DFT results

compound; symmetry; system; functional; remark; result
scandium gold telluride Sc7Au2Te2; Imm2; -; r²SCAN+rVV10; -; magnetic moment 0.00 μB per atom
tin germanide SnGe3; P-4m2; -; GGA-PBEsol; -; "modulus of rigidity 37 GPa; Young's modulus E 92 GPa"
ferrous dititanate; C2/c; (1 0 -1) facet, on: cation; r²SCAN+U; with the H2O split; Ead of H2O on a metal(loid) cation -2.01 eV
lutetium tantalum oxide Lu3TaO7; C2221; -; DD-r²SCANH with spin-orbit coupling; -; computed band gap Eg 5.91 eV
intermetallic TaNb6In; R-3m; -; r²SCAN; 68% if the elements aren't told apart; fractional area of the dominant set of symmetry-equivalent faces on the Wulff polyhedron 36.7 %
AgAsGa2Se2; Cc; carriers: holes; HSE06 with spin-orbit coupling where it matters, at 300 K; -; density of states effective mass of holes calculated with the HSE06 hybrid functional 0.69 m_e
LiCdInSe3; Cm; -; r²SCAN+rVV10; -; magnetic moment 0.00 μB per atom
scandium iron germanide Sc3FeGe3; C2/m; -; r²SCAN; -; ΔHf -0.74 eV/atom
silver zinc indium selenide AgZnInSe3; Cm; H at an interstitial site (H_i); a hydrogen-like model (on r²SCAN+rVV10's band mass); a hydrogen-like estimate; "donor level below the CBM (DD-RSH-CAM) 0.01 eV; depth of the deepest CTL from the closest band edge (DD-RSH-CAM functional) 0.01 eV"
V2GaC; P63/mmc; (0001) surface; r²SCAN; on the V side of (0001), with the saddle 1.32 eV below the gas; r²SCAN barrier height Eb for dissociative chemisorption of gaseous N2 0.00 eV
intermetallic CrIr5; Cmmm; -; r²SCAN; -; "volumetric mass density 20.13 g/cm³; decomposition energy ΔEd (compound minus competing phases) 22 meV/atom; cohesive energy 6.67 eV/atom; Fermi-level density of states 0.75 per eV per atom"
InAsSe; Pnma; -; vdW-DF3-opt2; -; magnetic moment 0.00 μB per atom
Ag2HgSe2SiTe2; C2; (1 0 0) facet; HSE06, as a correction to r²SCAN+rVV10; -; "HSE06-calculated ionization energy (IE) 5.15 eV; HSE06 electron affinity of the most stable surface 4.08 eV"
CdCu2Se3SiTe; Cm; -; DD-r²SCANH with spin-orbit coupling; -; computed band gap Eg 1.31 eV
intermetallic MnZn2; I41/amd; (1 1 6) facet; RPBE; -; "H adsorption energy (RPBE) -0.44 eV; adsorption energy of OH calculated with the RPBE functional -0.57 eV; RPBE-calculated ΔE_ads(H) − ΔE_ads(OH) 0.13 eV"
aluminum tin iodide Al2SnI8; C2/m; -; r²SCAN+rVV10; -; magnetic moment 0.00 μB per atom
CuInSTe; Cc; -; r²SCAN+rVV10; -; bulk modulus B0 63 GPa
manganese iron zinc nitride Mn2FeZnN; P4/mmm; -; r²SCAN; -; "volumetric mass density 6.88 g/cm³; decomposition energy ΔEd (compound minus competing phases) 44 meV/atom; cohesive energy 3.76 eV/atom; Fermi-level density of states 0.21 per eV per atom"
MgV2O6; C2/m; Ti on V's site; the study of a defect (r²SCAN, along one configuration coordinate); -; "full width at half height of the defect luminescence band at room temperature 0.61 eV; HR factor of the defect 14.7"
Ca2In2S5; P-3m1; neutral S vacancy; r²SCAN+rVV10; -; M_tot(with vacancy) − M_tot(pristine) 0.00 Bohr magnetons
MgHgTe2; I-42d; -; HSE; -; computed band gap Eg 1.63 eV
tantalum indium carbide Ta4InC2; Cmcm; -; r²SCAN; -; "volumetric mass density 13.95 g/cm³; decomposition energy ΔEd (compound minus competing phases) 260 meV/atom; cohesive energy 7.40 eV/atom; Fermi-level density of states 0.42 per eV per atom"
intermetallic AgZn2Al; R-3m; (10-14) facet; RPBE; relaxed again to a volume 8% larger than its try's; N adsorption energy (RPBE) -0.39 eV
lead niobium oxide Pb2Nb2O7; Cmc21; (0 1 0) facet; r²SCAN; -; "CBM depth below vacuum (semi-local functional) 3.72 eV; VBM depth below vacuum (semi-local functional) 6.78 eV"
intermetallic Pd5Cd2Tl; I4/mmm; -; r²SCAN; -; cell volume per atom 16.7 A^3/atom
gallium aluminum nitride Ga3AlN4; Pmn21; (1 0 0) facet; r²SCAN; -; E_surf 2.10 J m-2
ZrNb2N; P4/nmm; (001) surface; r²SCAN; -; workfunction 3.01 eV
scandium selenide ScSe3; Cmcm; -; vdW-DF-cx; -; computed band gap Eg 0.00 eV
strontium ruthenium oxide SrRu3O9; P21/m; -; r²SCAN; -; "largest atomic magnetic moment 1.02 Bohr magnetons; saturation magnetisation μ_0M_s 0.00 T; modulus of the electron spin polarization P(EF) 0.00 %"
Ti24Ge8C16O; P-6m2; no spin; r²SCAN; -; cell volume per atom 12.1 A^3/atom
intermetallic Hf3FeCo8; R-3m; -; r²SCAN; -; "volumetric mass density 11.17 g/cm³; decomposition energy ΔEd (compound minus competing phases) 65 meV/atom; cohesive energy 5.33 eV/atom; Fermi-level density of states 0.90 per eV per atom"
Sb3Te6Y; R3m; -; HSE; -; "computed lowest direct bandgap 0.84 eV; computed band gap with SOC 0.40 eV"